Computed values

K2V2O5 in C2/m; r2SCAN+U; CBM effective mass 3.00 mₑ
EuAu2 in Imma; DFT-r2SCAN; elastic constant C44 22.1 GPa; elastic constant C55 21.0 GPa; elastic constant C66 21.5 GPa